ordered Hf0.5Zr0.5Tc2 (F-43m, no. 216) by GGA-PBEsol => ω_log 13.9 meV, λL (clean limit) 57 nm, ξ_clean 11 nm, Fermi-surface variation of the superconducting energy gap Δ 30 %, λ⟨ω²⟩ 386 meV²
SrIr2Si2 (I4/mmm, no. 139) by GGA-PBEsol => ω_log 20.3 meV, λ⟨ω²⟩ 167 meV²
ordered Zr0.75Ti0.25N (R-3m, no. 166) by GGA-PBEsol => ω_log 31.9 meV, λL (clean limit) 36 nm, ξ_clean 71 nm, Fermi-surface variation of the superconducting energy gap Δ 34 %, λ⟨ω²⟩ 1131 meV²
La3Y2C (P63/mmc, no. 194) by GGA-PBEsol => ω_log 6.7 meV, λL (clean limit) 86 nm, ξ_clean 82 nm, Fermi-surface variation of the superconducting energy gap Δ 97 %, λ⟨ω²⟩ 73 meV²
CrB-type NbB (Cmcm) by GGA-PBEsol => ω_log 35.4 meV, λ⟨ω²⟩ 446 meV²
ordered K0.5Na1.5Ra (P63/mmc, no. 194) by GGA-PBEsol => ω_log 5.2 meV, λ⟨ω²⟩ 13 meV²
Ta2B (I4/m, no. 87) by GGA-PBEsol => ω_log 20.6 meV, λL (clean limit) 51 nm, ξ_clean 1525 nm, λ⟨ω²⟩ 285 meV²
LiCaLaIr3 (R3m) by GGA-PBEsol => ω_log 8.8 meV, λL (clean limit) 90 nm, ξ_clean 54 nm, Fermi-surface variation of the superconducting energy gap Δ 75 %, λ⟨ω²⟩ 105 meV²
Pd4H3 (R-3m, no. 166) by GGA-PBEsol => ω_log 31.2 meV, λL (clean limit) 38 nm, ξ_clean 441 nm, Fermi-surface variation of the superconducting energy gap Δ 86 %, λ⟨ω²⟩ 861 meV²
TiCu2P (Cmcm, no. 63) by r²SCAN => ω_log 20.5 meV, λL (clean limit, r2SCAN) 64 nm, ξ0 (clean limit, r2SCAN) 349 nm, superconducting gap variation over the Fermi surface (r2SCAN) 148 %, electron–phonon coupling constant times mean square phonon energy in r2SCAN 297 meV²
NaSrAu4 (Imm2, no. 44) by GGA-PBEsol => ω_log 6.6 meV, λ⟨ω²⟩ 24 meV²
NaCl-type HgPo by GGA-PBEsol => ω_log 4.1 meV, λL (clean limit) 41 nm, ξ_clean 135 nm, Fermi-surface variation of the superconducting energy gap Δ 51 %, λ⟨ω²⟩ 38 meV²
LaY (I41/amd) by GGA-PBEsol => ω_log 7.7 meV, λL (clean limit) 77 nm, ξ_clean 15 nm, Fermi-surface variation of the superconducting energy gap Δ 20 %, λ⟨ω²⟩ 111 meV²
Ba4AuHgSb2 (P4/mmm, no. 123) by GGA-PBEsol => ω_log 5.9 meV, λL (clean limit) 97 nm, ξ_clean 111 nm, Fermi-surface variation of the superconducting energy gap Δ 36 %, λ⟨ω²⟩ 40 meV²
SbSeS (P3m1) by GGA-PBEsol => ω_log 9.7 meV, λL (clean limit) 75 nm, ξ_clean 26 nm, Fermi-surface variation of the superconducting energy gap Δ 37 %, λ⟨ω²⟩ 220 meV²
RuCuBe2 (Fm-3m) by GGA-PBEsol => ω_log 27.1 meV, λ⟨ω²⟩ 275 meV²